Computed values

PET-OMat-S (machine-learned potential) gives BaCu2P4 (I4/mmm) a B_0 of 78 GPa.
r2SCAN gives B2 rhodium aluminide (Pm-3m, #221) (ε_[110] = -1%, uniaxial) an average volume per atom of 13 Å^3/atom.